| crystal | symmetry | case | method | remark | result |
|---|---|---|---|---|---|
| the aqueous cleavage of the Si-Ge bond of SiH2(GeH3)-GeH3 (a cluster model of SiGe) by H2F3⁻ | - | 3 further explicit waters, etchant at 1 mol/L, associative path | PBE0-D3(BJ)/SMD//B3LYP-D4 | this method missed its lab check | G_rel of the reactant complex (RC) at 25 °C, with the infinitely separated reactants set to zero 29.7 kJ/mol; Gibbs free energy of the first transition state (Si-F bond formation and 2 H transfers) relative to the separated reactants at 25 °C 70.8 kJ/mol; free energy of intermediate 1 (adduct) at 25 °C with respect to the separated reactants 60.6 kJ/mol; G_rel of intermediate 2 after bond scission and attachment of a new group to the center (25 °C, reference: separated reactants) 89.0 kJ/mol; TS3 Gibbs energy vs. free reactants (4 H transfers, 25 °C) 96.6 kJ/mol; product-complex free energy at 25 °C, referenced to the free reactants -19.5 kJ/mol |
| aqueous oxidation of the Ge-Ge bond of GeH2(GeH3)-GeH3 (a cluster model of germanium) by H2O2 with HCl | - | extra explicit H2O: 3, etchant: 1 M and preassociated, oxidation: single-step | ωB97M-V/SMD//B3LYP-D4 | this method missed its lab check; probably too high, as this functional overestimates saddles with a long O-O bond; ωB97M-V's barriers for Ge and SiGe are far above those from measured etch rates | gas-phase electronic energy term in the Gibbs free energy barrier ΔG‡ at 25 °C 94.2 kJ/mol; solvation contribution to the Gibbs free energy of activation (implicit solvent, 25 °C) 9.1 kJ/mol; ZPE part of the Gibbs barrier (25 °C) -1.0 kJ/mol; thermal enthalpy contribution to the Gibbs free energy of activation at 25 °C 1.6 kJ/mol; activation entropy term −TΔS‡ at 25 °C 51.2 kJ/mol |
| H in-diffusion at Co/Si-terminated CoSi(100) | - | the most weakly bound atom of an adsorbed layer of 10.3 H atoms/nm² (8 per cell), with the others left on the surface, from its most stable site on the surface to that up to 2.15 Å deep, no tunneling | BEEF-vdW + harmonic transition-state theory on rescaled rev-vdW-DF2 geometries and vibrations | not checked against measurements; metastable, as a structure with two adatoms bonded lies lower; rough, as the saddle is mainly a motion of other atoms | log10 k (k in s⁻¹) at 200 °C 2.6; log10 k (k in s⁻¹) at 300 °C 4.4; log10 k (k in s⁻¹) at 400 °C 5.6 |
| wurtzite GaN | P63mc | vacancy–hydrogen complex (V_Ga–H_i), charge -2, Cs symmetry, local vibrational mode: the 2nd highest of 4, a bend or wag of H across its bond to N | HSE06 at r2SCAN's lattice | - | mode frequency (harmonic) 1064 cm^-1 |
| a-InGaZnO (In:Ga:Zn = 5:1:3) | - | O atom (bonded to 2 In, 1 Ga and 1 Zn; 3.90 Å from the defect) at an O vacancy (charge +2; the missing O was bonded to 3 In and 1 Zn; nearest metals In at 2.3 Å, In at 2.3 Å, Zn at 2.6 Å, In at 2.6 Å and In at 3.7 Å) | HSE06 on r2SCAN geometries | such values missed their lab check; a learned potential made the glass | NQCC C_Q for ¹⁷O -2.93 MHz |
| slab of Si(110) whose top-layer atoms are each capped with one H | - | etch step (*Si)(*SiH)2SiH + H2O(g) + H2O(g) → (*Si)(*SiH)2Si(OH) + H2(g) + H2O(g) (H2O replacing H, with a second H2O as the proton's relay), computational cell spanning 1.25 nm² in the surface plane | r2SCAN+rVV10 | - | ZPE correction to Ea (adsorbed state → TS) -0.07 eV; zero-point energy correction to the TS energy with respect to the isolated reactants 0.05 eV; zero-point correction ΔE_ZPE to the adsorption energy of the co-adsorbed reactant pair 0.12 eV; zero-point energy correction to the reaction energy from separated reactants to separated products -0.14 eV |
| anatase (TiO2) | - | substitutional nitrogen impurity at the oxygen site (NO), charge +2, spin 1/2, about Cs symmetry, nucleus: N with 1 O at 1.37 Å and 3 Ti at 1.97 to 2.69 Å, part of the defect and with the most spin | r2SCAN on HSE06 geometries | this charge is never the stable one | N↑ − N↓ in the atom's Voronoi cell 0.707 electrons |
| polar orthorhombic (Pca21) HfO2 with C on 3.12% of the cation sites | - | stress-free, one quasi-random Hf31CO64 cell, uniform polarization reversal through the tetragonal structure | GGA-PBEsol | not checked against measurements; the tetragonal structure is distorted | ferroelectric switching barrier 96.4 meV per formula unit; ΔE between final and initial polarization states, E_final − E_initial, with dopants kept on their original sites 0.0 meV per formula unit; spontaneous polarization Ps (half the switched charge along c) 52.0 μC/cm² |
| H2O2 on clean Cu(111) | - | associative (non-dissociative) adsorption at 1.14 nm⁻² | r2SCAN+rVV10 | at best metastable, as a reacted form is lower in r2SCAN+rVV10 | sum of the net atomic Bader charges over the adsorbate -0.05 e; work function change upon adsorption 0.00 eV |
| clean Ru(0001) | - | reaction HfCp(NMe2)3 → C11H22HfN3* + H* (by C-H scission; HfCp(NMe2)3 = (cyclopentadienyl)tris(dimethylamido)hafnium) at a full inhibitor layer of butanal (bound by butanal → C4H7O* + ½ H2; 3.8 per nm²), less one molecule per cell,, cell footprint 1.57 nm² | optB88-vdW//r2SCAN+rVV10 | not checked against measurements | saddle-point energy relative to the isolated reactants -0.48 eV; reaction barrier from the adsorbed state 0.66 eV; ΔETS, inhibited minus uninhibited surface, each at its best site 1.70 eV; ΔE_rxn (separated reactants → adsorbed products) -0.86 eV |
| superlattice of alternating (001) layers of anatase TiO2 and HfO2 | - | (m, n) = (2, 2) cation layers, stress σ = 0, space group P21/m | r2SCAN+rVV10 | not checked against measurements | effective coordination number (ECoN) of Ti 5.7; maximum Ti displacement from the ideal position 0.17 Å; maximum O displacement from the ideal position 0.25 Å |
| the reaction SiF* + H* → HF* + Si* on Si-terminated C49-TiSi2(021) (axes a < c < b) | - | - | RPBE//rev-vdW-DF2 | not checked against measurements | ΔrE for separately adsorbed species 1.57 eV |